Within PBE0, cubic GeTiO3 is found to have a calculated smallest direct gap of 3.865 eV.

Within r2SCAN, C14 Laves phase CaLi2 (space group P63/mmc, no. 194) (lattice parameters set to CaMg2 values) is found to have a density of states within about 0.4 eV of the Fermi level of 0.648 states/eV per atom.